Calculated properties

SrHg2Se2S (space group Cmc21)
functional: DD-r2SCANH with spin-orbit coupling
bandgap difference (lowest direct − fundamental, DD-r2SCANH): 0.00 eV

double perovskite Ca2MnReO6 (space group P21/c)
functional: r2SCAN+U
formation energy per atom: -2.59 eV/atom

Fe3Al8 (space group C2/c)
functional: r2SCAN+DMFT at 600 K with a fixed double counting
resistivity change with the assumed scattering rate scaled by 0.1: 86 %

yttrium gallium garnet (Y3Ga5O12)
functional: r2SCAN, averaged at 300 K, over all directions
direction-averaged hole mass: 5.76 m₀

Ti4Ni2As3 (space group P21/m)
functional: r2SCAN+rVV10
shear modulus G: 77 GPa
E: 201 GPa

La4GeP2 (space group Cmcm)
functional: r²SCAN
ratio of the two largest principal plasma energies (smaller/larger): 0.93
solar absorptivity of a planar surface: 61 %
T_vis (daylight, 10 nm thick film): 43 %
Q_LSP (−ε′/ε″) at 633 nm: 0.00
reflectance (633 nm): 34 %
polarised reflectance contrast ΔR at 633 nm: 5 points

intermetallic ScFe4Ga4Al4 (space group I4/mmm)
functional: phonons alone in PBEsol, with the spins held in order, at 300 K
electron mean free path due to electron-phonon scattering at room temperature: 9.3 nm
ρ_ph(300 K): 22.84 micro-ohm cm

BaSe2S (space group P21), temperature: 300
functional: derived from AMSET without the carriers' screening of phonons (r2SCAN's bands fitted to HSE06's, with spin-orbit coupling), and from the phonons' Boltzmann equation (r2SCAN+rVV10)
dimensionless figure of merit at 600 K, optimised over electron concentration, with the phonon thermal conductivity scaled from 300 K: 0.288

intermetallic KAuSn (space group C2/m), (001) surface plane
functional: r²SCAN
workfunction: 1.88 eV

Ba8Bi4O3 (space group C2), (010) surface
functional: r2SCAN+rVV10
surface energy σ: 0.54 J m-2

Zr2CN (space group R-3m)
functional: r²SCAN
spectral bandwidth of optical hyperbolicity: 0.00 eV
C*_ab: 24
CIE L*: 53
a*: 23
CIE 1976 colour parameter b*: -3
plasma energy (minimum over polarisation directions): 6.38 eV

NdBrF2 (space group R-3m)
functional: r2SCAN+rVV10
compression modulus: 45 GPa